PBEsol gives wurtzite-type AlN with magnesium substituted on 16.7% and tantalum on 8.33% of the cation sites (single-domain (0001) epitaxial film, +3% biaxial strain, alloy modeled by one Al36Mg8Ta4N48 SQS) (remark: not checked against measurements) a piezoelectric coefficient e33 of 2.91 C m⁻², a piezoelectric coefficient e31 of -0.48 C m⁻², a piezoelectric coefficient e15 of -0.11 C m⁻² and an effective piezoelectric stress coefficient e31,f of a clamped film of -2.38 C m⁻².

r2SCAN+rVV10 gives Pca2₁ ZrO2 with 6.25% Lu on cation sites, compensated by vacancies on 1.56% of O sites (Zr30Lu2O63 SQS (one configuration), (111) film, in-plane strain -2% biaxial, single domain, long axis labelled 1, polarization axis labelled 3 with its sense taken from the fluorite parent) (remark: not checked against measurements) a piezoelectric coefficient e33 of -1.94 C m⁻², a piezoelectric coefficient e31 of -0.79 C m⁻², a piezoelectric coefficient e32 of -1.92 C m⁻², a piezoelectric coefficient e15 of -0.08 C m⁻² and a piezoelectric coefficient e24 of 0.77 C m⁻².